We ran r2SCAN+rVV10 with HSE06 band edges on the copper(100)/zinc thioaluminate (100) interface (remark: this method failed a lab check: a barrier's change between two metals on one substrate) and found that its n-SBH is 1.06 eV and its p-SBH is 2.35 eV.
When P-3m1 BaMg2As2(0001) on Fm-3m CaF2(111), fit 2 is calculated with r2SCAN+rVV10 with HSE06 band edges, the barrier height for holes going from BaMg$_{2}$As$_{2}$ to CaF$_{2}$ is 6.28 eV and the barrier height for electrons going from CaF$_{2}$ to BaMg$_{2}$As$_{2}$ is -1.64 eV.
We ran r2SCAN+rVV10 on the magnesium stannide (111)/RbDyO$_{2}$(0001) interface and found that its W$_{sep}$ is 0.173 J m-2, its d$_{min}$ (film–substrate) is 3.72 angstrom and its interface dipole Δ is 1.15 eV.
When CoZn$_{3}$ [P6$_{3}$/mmc, no. 194] is calculated with r²SCAN, the bulk modulus B is 118 GPa.
We ran r2SCAN+rVV10 on a silver(001)/MoN-terminated molybdenum mononitride (11$\bar{2}$0) stack and found that its W$_{sep}$ is 2.22 J m-2, its adhesion energy W$_{ad}$ (capped at twice the metal's surface energy) is 2.22 J m-2, its equilibrium contact angle is 44.3 degrees and its interfacial spacing d is 2.28 angstrom.
We ran r2SCAN+rVV10 with HSE06 band edges on a film of Ca$_{3}$Ti$_{2}$O$_{7}$(110) on iridium trifluoride (01$\bar{1}$2) and found that its barrier height for holes going from Ca$_{3}$Ti$_{2}$O$_{7}$ to IrF$_{3}$ is -1.15 eV and its barrier height for electrons going from IrF$_{3}$ to Ca$_{3}$Ti$_{2}$O$_{7}$ is -0.344 eV.
When the lead(111)/zirconium germanate (112) interface, fit 2 is calculated with r2SCAN+rVV10, the d$_{min}$ (film–substrate) is 2.28 angstrom and the interface dipole Δ is -1.72 eV.
We ran r2SCAN+rVV10 with HSE06 band edges on Pm-3m CoGa(111) on P21/c La2Si2O7(001), fit 2 (remark: this method failed a lab check: a barrier's change between two metals on one substrate) and found that its n-SBH is 3.10 eV and its p-SBH is 3.85 eV.
When a vertical In2Se3-tet/phosphorene heterostructure of monolayers is calculated with r2SCAN+rVV10 with HSE06 band edges, the barrier height for electrons going from phosphorene to In$_{2}$Se$_{3}$-tet is -0.162 eV.
We ran HSE06 with spin–orbit coupling on Al0.125Ga0.875N/Al0.875Ga0.125N on Al0.1875Ga0.8125N(0001) (remark: this method failed a lab check: barrier for holes) and found that its barrier height for holes going from Al$_{0.125}$Ga$_{0.875}$N to Al$_{0.875}$Ga$_{0.125}$N is 0.425 eV.
Experiment gives ThSi2 (P6/mmm) a band gap of 0 eV (β, a metal, no gap). We ran r²SCAN on ThSi2 [P6/mmm] and found that its calculated energy band gap is 0.00 eV.
When the t-HfO$_{2}$(100)/chromia(01$\bar{1}$2) interface, fit 2 is calculated with r2SCAN+rVV10, the W$_{sep}$ is 2.24 J m-2, the d$_{min}$ (film–substrate) is 1.93 angstrom and the interface dipole Δ is -0.687 eV.
We ran r2SCAN+rVV10 on the aluminum(111)/Ta$_{3}$S$_{2}$(010) interface and found that its W$_{sep}$ is 0.565 J m-2, its d$_{min}$ (film–substrate) is 2.43 angstrom and its ΔΦ (Al relative to Ta$_{3}$S$_{2}$) is -0.766 eV.
When Hf$_{2}$ZrC$_{3}$ [P$\bar{3}$m1, no. 164] is calculated with r²SCAN, the bulk modulus B is 240 GPa.
When In0.5Ga0.5P/GaP on GaAs0.875P0.125(001) is calculated with HSE06 with spin–orbit coupling, the barrier height for electrons going from In$_{0.5}$Ga$_{0.5}$P to GaP is -0.152 eV, the barrier height for holes going from In$_{0.5}$Ga$_{0.5}$P to GaP is -0.125 eV, the calculated band gap of In$_{0.5}$Ga$_{0.5}$P is 1.96 eV and the calculated band gap of GaP is 1.68 eV.
When a palladium(111)/BaO-terminated barium zirconate (001) stack is calculated with r2SCAN+rVV10 (remark: this method failed a lab check: a work of adhesion's change between two substrates), the W$_{sep}$ is 1.02 J m-2, the adhesion energy W$_{ad}$ (capped at twice the metal's surface energy) is 1.02 J m-2 and the equilibrium contact angle is 117 degrees.
When the boron arsenide (110)/Te$_{2}$SO$_{7}$(010) interface is calculated with r2SCAN+rVV10, the W$_{sep}$ is 0.259 J m-2, the d$_{min}$ (film–substrate) is 1.50 angstrom and the interface dipole Δ is -0.525 eV.
When a film of magnesium bromide (0001) on InGaO$_{3}$(0001) is calculated with r2SCAN+rVV10 with HSE06 band edges, the barrier height for holes going from MgBr$_{2}$ to InGaO$_{3}$ is -0.0345 eV and the barrier height for electrons going from InGaO$_{3}$ to MgBr$_{2}$ is 2.13 eV.
When I4/mmm RbAgO(110) on Fd-3m Si(110) is calculated with r2SCAN+rVV10 with HSE06 band edges, the barrier height for holes going from RbAgO to Si is -1.36 eV and the barrier height for electrons going from Si to RbAgO is 0.402 eV.
When the ScNiSb(110)/germanium monosulfide (001) interface is calculated with r2SCAN+rVV10, the W$_{sep}$ is 1.33 J m-2, the d$_{min}$ (film–substrate) is 2.21 angstrom and the interface dipole Δ is -0.642 eV.
We ran r2SCAN+rVV10 on the titanium nitride (100)/Sb$_{2}$TeSe$_{2}$(0001) interface (remark: this method failed a lab check: work of separation) and found that its W$_{sep}$ is 0.584 J m-2.
We ran r2SCAN+rVV10 on the indium(I) iodide (010)/AgCd$_{2}$GaS$_{4}$(100) interface and found that its W$_{sep}$ is 0.409 J m-2, its d$_{min}$ (film–substrate) is 2.78 angstrom and its interface dipole Δ is -0.522 eV.
We ran r2SCAN+rVV10 with HSE06 band edges on a vertical indium oxybromide/In2Se3-tet heterostructure of monolayers (remark: this method failed a lab check: barrier for holes) and found that its barrier height for holes going from In$_{2}$Se$_{3}$-tet to InOBr is 2.45 eV.
When P-4m2 AlGaAs2(100) [zincblende (110)] on I-42d MgSiAs2(101) is calculated with r2SCAN+rVV10 with HSE06 band edges, the barrier height for holes going from AlGaAs$_{2}$ to MgSiAs$_{2}$ is -0.215 eV and the barrier height for electrons going from MgSiAs$_{2}$ to AlGaAs$_{2}$ is -0.222 eV.
We ran r2SCAN+rVV10 on the yttrium oxyfluoride (0001)/SrGa$_{2}$Te$_{4}$(110) interface, fit 2 and found that its W$_{sep}$ is 0.361 J m-2, its d$_{min}$ (film–substrate) is 2.33 angstrom and its interface dipole Δ is -0.657 eV.
We ran r2SCAN+rVV10 on the xenon(111)/hexagonal silicon nitride (10$\bar{1}$0) interface and found that its W$_{sep}$ is 0.222 J m-2, its d$_{min}$ (film–substrate) is 3.62 angstrom and its interface dipole Δ is -0.233 eV.
When the HfW$_{2}$(111)/rhenium(0001) interface is calculated with r2SCAN+rVV10, the W$_{sep}$ is 5.98 J m-2, the d$_{min}$ (film–substrate) is 2.58 angstrom and the ΔΦ (HfW$_{2}$ relative to Re) is -0.132 eV.
When a vertical WSi$_{2}$N$_{4}$/SnSb$_{2}$Te$_{4}$ heterostructure of monolayers is calculated with r2SCAN+rVV10 with HSE06 band edges, the barrier height for electrons going from SnSb$_{2}$Te$_{4}$ to WSi$_{2}$N$_{4}$ is 1.40 eV.
We ran r2SCAN+rVV10 on the chromium tetraboride (001)/titanium dioxide (101) [P4$_{2}$/mnm] interface and found that its d$_{min}$ (film–substrate) is 1.45 angstrom and its interface dipole Δ is 0.129 eV.
We ran r2SCAN with HSE06 band edges on Bi$_{3}$Ir on top of a-HfSiO$_{4}$ (remark: a learned potential made the glass; doubtful) and found that its p-SBH is 4.46 eV.
When the NbIr(110)/hafnium ditelluride (0001) interface, fit 2 is calculated with r2SCAN+rVV10, the W$_{sep}$ is 1.52 J m-2, the d$_{min}$ (film–substrate) is 2.57 angstrom and the ΔΦ (NbIr relative to HfTe$_{2}$) is -0.232 eV.
We ran r2SCAN+rVV10 on Fm-3m Cu(100) on I4/mmm Sr2TiO4(001) (remark: this method failed a lab check: work of separation) and found that its W$_{sep}$ is 0.935 J m-2.